DFT results

VPt₃ in P6₃/mmc, non-spin-polarized
functional: LDA
N(E) within ~0.2 eV of E_F: 1.234 states/eV per atom

Zr₄AsSe₅ in C2/m, (001) biaxial strain, ε_∥ = +2.4%, ε_⊥ = 0
functional: PBEsol
N(E) within ~0.2 eV of E_F: 0.425 states/eV per atom
strain energy: 13.74 meV atom⁻¹
average in-plane stress (tensile positive): 3.798 GPa

CaPtSi₃ in Cmmm
functional: HSE06
N(E) within ~0.2 eV of E_F: 0.243 states/eV per atom

Hf₆GaN in R3̄
functional: HSEsol
N(E) within ~0.2 eV of E_F: 0.501 states/eV per atom

CoNi₂Ga in P4/mmm, ε_biax = -2% in the (001) plane
functional: AM05
N(E) within ~0.2 eV of E_F: 1.071 states/eV per atom
average electron speed at the Fermi level: 2.169 10⁵ m/s
DOS spin polarization near E_F: -56.56 %
largest local magnetic moment (spin contribution): 1.098 μB
strain energy: 7.200 meV atom⁻¹
average in-plane stress (tensile positive): -5.380 GPa

hexagonal tantalum diboride, +3.6% [112̄0] uniaxial strain
functional: PBEsol
N(E) within ~0.2 eV of E_F: 0.325 states/eV per atom
average electron speed at the Fermi level: 8.726 10⁵ m/s
strain energy: 17.07 meV atom⁻¹
tension-positive uniaxial stress: 16.42 GPa

Sc₅In₄Tl in P4/mmm
functional: OFR2
N(E) within ~0.2 eV of E_F: 0.893 states/eV per atom

ZrNb₃Ru in R3m
functional: HSE06
N(E) within ~0.2 eV of E_F: 0.760 states/eV per atom

Ru₂NiAl₃ in P4/mmm
functional: PBEsol
N(E) within ~0.2 eV of E_F: 0.588 states/eV per atom

Ir₅CoAl₄ in P4/mmm, at 5 GPa
functional: PBEsol
N(E) within ~0.2 eV of E_F: 0.515 states/eV per atom
DOS spin polarization near E_F: -58.35 %
largest local magnetic moment (spin contribution): 1.942 μB

CoPt3 in Pm-3m, -0.5% uniaxial strain along [001]
functional: r2SCAN
N(E) within ~0.2 eV of E_F: 0.798 states/eV per atom
average electron speed at the Fermi level: 4.232 10⁵ m/s
DOS spin polarization near E_F: -17.04 %
largest local magnetic moment (spin contribution): 2.204 μB
measured: unstrained CoPt3 (Cu3Au type, Pm-3m): ordered moment 1.64 μB (for Co, atomically ordered)

Sr₂Mg₃GaSn₄ in P4̄m2
functional: r2SCAN
remark: doubtful
N(E) within ~0.2 eV of E_F: 0.204 states/eV per atom